DFT-PBEsol predicts that Sc3Au4 (I4/mmm) has a theoretical energy band gap of 0.0 eV.

r²SCAN+D3(BJ) gives C$_8$H$_8$OS$_2$ (P$\bar{1}$, #2) (remark: doubtful: the cell may not be fully relaxed) a CBM effective mass of 4.38 m0.

mBEEF gives Ge2Te (Cmcm) (on the lattice of Si2Te) a DOS within ~0.2 eV of E$_F$ of 0.118 states/eV per atom.

DFT (r2SCAN) predicts that V$_2$Cr$_2$C$_3$ (C2/m, #12) has a shortest bond length from C to its first coordination sphere of 1.938 Å and a longest C–neighbour distance in the first coordination sphere of 2.062 Å.

GW (G₀W₀@r²SCAN) predicts that 4H-ZnS (P63mc) (+1% biaxial strain in the (11-20) plane, other dimensions held) has a theoretical energy band gap of 3.4 eV. Experimentally, unstrained ZnS (4H, P63mc) has a band gap of 3.85 eV.

DFT (r2SCAN) predicts that Ta$_{11}$Cr (Cmmm, #65) has a theoretical energy band gap of 0.0 eV.

hybrid DFT (HSE06) gives CsCdCl$_2$Br (P4/mmm, #123) a lattice parameter along the a axis of 5.299 Å, a lattice constant c of 5.559 Å, a crystal density of 4.214 g/cm3 and a mean nearest-neighbor separation of 2.895 Å.

DFT (r2SCAN) gives Zr$_2$Ti$_4$FeAs$_2$ (Amm2, #38) (constrained to the Hf$_4$Zr$_2$FeAs$_2$ lattice) a mean nearest-neighbor separation of 2.687 Å and a mean first-shell distance at the Ti site of 3.081 Å.

DFT-PBEsol predicts that AgLuS$_2$ (R$\bar{3}$m, #166) (remark: without LO-TO splitting) has a highest Γ-point phonon frequency of 281 cm-1.

B1WC gives ZrS$_3$ (Cmcm, #63) (under an applied pressure of 4.5 GPa) a theoretical lowest direct band-gap energy E$_{dir}$ of 1.634 eV. As measured, ZrS3 (ZrSe3 type, P21/m) at ambient pressure has a smallest direct gap of 2.57 eV (single crystal, E perpendicular to b, optical absorption).

DFT-PBEsol predicts that CoPt$_2$Ni$_8$ (C2/m, #12) (+1% (010) biaxial strain) has a lattice parameter along the a axis of 12.93 Å, a b lattice parameter of 3.537 Å, a lattice constant c of 5.721 Å, a crystal density of 12.14 g/cm3, a mean nearest-neighbor separation of 2.453 Å and a shortest bond length from Co to its first coordination sphere of 2.452 Å.

MS2 predicts that Cs$_2$PbHgCl$_6$ (Fm$\bar{3}$m, #225) (ε = -3.6% along [111], all other strain components zero) has a harmonic average of the effective mass of holes over crystal directions of 0.458 m0.